First-principles data

According to r2SCAN meta-GGA, Pt2PdSc4 in R-3m has a formation energy of -1.08 eV per atom.
According to r2SCAN meta-GGA, AlGaHf4N2 in P-6m2 has an elastic stiffness C11 of 319 GPa, an elastic stiffness C12 of 84.9 GPa, an elastic stiffness C13 of 108 GPa, an elastic stiffness C33 of 282 GPa and an elastic stiffness C44 of 129 GPa.
At the r2SCAN meta-GGA level, Ag4MgCa2Sr in R-3m shows an unscreened intraband plasma energy of 4.32 eV, a lowest principal unscreened plasma frequency of 4.15 eV, a lowest-energy plasmon of 7.55 eV, a negative of the ratio of the real to the imaginary part of the permittivity at 633 nm of 1.1, a solar absorptance of an opaque sample of 26 % and a daylight transmission at 10 nm thickness of 39 %.
According to r2SCAN meta-GGA, K7NbS6O24 in R-3 has an elastic stiffness C15 of 6.1 GPa.